PET-OMat-S (machine-learned potential) predicts that Ca2WSeO8 (P2/c) has an average volume per atom of 13.3 Å³ per atom. LDA predicts that a neutral Pb vacancy (next to 1 Se and 5 Te) in Pb5CdSe3Te3 (P1) (24-atom cell, from the pure elements) has a defect formation enthalpy ΔHf of 1.88 eV.